rhombohedral Al7P4Sb3 [No. 146] (-2% biaxial strain in the (11-20) plane) was studied in PET-OMat-S (machine-learned potential), where its energy relative to the unstrained cell equals 8.301 meV/atom and its mean in-plane stress, positive in tension equals -2.771 GPa.

monoclinic AuAsSe4 [No. 15] was studied in DFT-HSE06, where its calculated band gap equals 1.24 eV.

Within DFT-PBEsol, tetragonal CsBe4As3 [No. 123] is found to have a bulk modulus of 50 GPa.

tetragonal CoNi [No. 129] was studied in DFT-r2SCAN, where its net magnetic moment equals 1.27 μB per atom. Experimentally, CoNi (Fm-3m) has a saturation moment per atom of 1.2 μB (extrapolated to 0 K and infinite field, magnetic induction).

hexagonal NbTaAl [No. 194] was studied in PET-OMAD-S (machine-learned potential), where its elastic constant C44 equals 42.01 GPa, its Poisson's ratio (Hill average) equals 0.332, its longitudinal speed of sound in a polycrystal equals 5.012 km/s, its transverse speed of sound in a polycrystal equals 2.516 km/s and its elastic Debye temperature equals 327.9 K.

Within r2SCAN+D3(BJ), monoclinic C6H10S6 [No. 5] (at 6 GPa) is found to have a lattice constant a of 13.99 Å, a lattice constant b of 4.806 Å, a lattice constant c of 7.131 Å, a density of 2.024 g/cm³, a mean distance to the nearest neighbour of 1.284 Å and a mean distance from the S site to its first shell of neighbours of 1.635 Å.

Within PBEsol+DMFT, Ba2CuO3 [Immm] is found to have a largest lasting moment of a d shell in the paramagnet of 0.049 μB, a largest instantaneous moment of a d shell of 0.683 μB and a mass enhancement of the quasiparticles of 1.185.

Sr4Ga2Ge2BiAs [Pm] (on the lattice of Sr4Al2Ge2BiAs) was studied in DFT-PBEsol, where its calculated band gap equals 0.00 eV.